crystal  case  functional  remark  result
clean (110) surface of tungsten  S atom (in C6H5S; bonded to C, and to 3 W of the surface) of reacted PhSH (split into C6H5S (on W) and H (on W)), at a coverage of 0.88/nm²  PBEsol ΔSCF on r²SCAN+rVV10 geometries  not checked against measurements; other products may be lower  core-level S 2p3/2 binding-energy shift (relative to S bonded to H and C in gaseous PhSH, after adding the adsorbate-free surface's work function) -1.40 eV
pristine TiN (100) facet  S atom (bonded to 2 C, and to Ti of the surface) of intact adsorbed thiophene, at a coverage of 0.86/nm²  r²SCAN ΔSCF on r²SCAN+rVV10 geometries  not checked against measurements  core-level S 2p3/2 binding-energy shift (relative to S bonded to 2 C in gaseous thiophene, after adding the adsorbate-free surface's work function) -4.02 eV; initial-state part of the S 2p3/2 shift (relative to S bonded to 2 C in gaseous thiophene, after adding the adsorbate-free surface's work function) -1.25 eV; final-state (screening) part of the S 2p3/2 shift (relative to S bonded to 2 C in gaseous thiophene, after adding the adsorbate-free surface's work function) -2.77 eV
Ir(111) surface with a 1/4 ML (2×2) oxygen overlayer in fcc hollow sites  S atom (bonded to H and C, and to Ir of the surface) of intact adsorbed EtSH, at a coverage of 0.98/nm²  PBEsol ΔSCF on r²SCAN+rVV10 geometries  not checked against measurements  core-level S 2p3/2 binding-energy shift (relative to S bonded to H and C in gaseous EtSH, after adding the adsorbate-free surface's work function) -0.01 eV
clean (111) surface of copper  S atom (bonded to H and C, and to Cu of the surface) of intact adsorbed PhSH, at a coverage of 1.14/nm²  RPBE ΔSCF on r²SCAN+rVV10 geometries  not checked against measurements  core-level S 2p3/2 binding-energy shift (relative to S bonded to H and C in gaseous PhSH, after adding the adsorbate-free surface's work function) -0.80 eV